First-principles data

orthorhombic DyCoSi(101) surface (space group Pnma, #62) by RPBE -> E_ads of OH (RPBE) -1.64 eV, ΔE_Cl (RPBE) -2.37 eV, relative adsorption energy E_ad(Cl) − E_ad(OH) at the RPBE level -0.732 eV
tetragonal Ga2TeSe4 (space group I4/m, #87) by HSEsol -> computed band-gap energy 2.2 eV
trigonal Zr6ON2 (space group P-31m, #162) by r²SCAN -> theoretical density 6.83 g/cm³, energy above the lowest-energy combination of other phases 24 meV atom⁻¹, cohesive energy per atom 6.73 eV per atom, total DOS at the Fermi energy 0.72 per eV per atom
CdAlSbTe (space group R3m), neutral Te vacancy by r²SCAN+rVV10 -> change in total cell magnetization due to one vacancy 0.00 μ_B
orthorhombic Zn2NCl (space group Pna21, #33) by r²SCAN+rVV10 -> theoretical density 4.57 g/cm³, energy above the lowest-energy combination of other phases -100 meV atom⁻¹, cohesive energy per atom 3.05 eV per atom
tetragonal Hf2Be2In (space group P4/mbm, #127) by r²SCAN -> ΔE_f -0.3 eV per atom
monoclinic ZnV2O6 (space group C2/m, #12) by HSE06 with spin-orbit coupling where it matters, at 300 K -> n-type DOS effective mass m_d* at the HSE06 level 5.65 m_0
rhombohedral La2MgGeO6(02-21) surface (space group R-3, #148) by r²SCAN -> surface energy γ 1.4 J/m²
Tl2Te3 (space group C2/c), (20-1) surface by r²SCAN -> surface energy γ 0.2 J/m²
hexagonal MnCo5Ge3(10-10) surface (space group P63/mcm, #193) by r²SCAN -> r2SCAN molecular adsorption energy of H2O -0.48 eV
cubic SnV2O7 (space group Pa-3, #205) by r²SCAN+rVV10 -> computed band-gap energy 3.2 eV
cubic La3SbI3(100) surface (space group I4132, #214) by r²SCAN -> surface energy γ 0.3 J/m²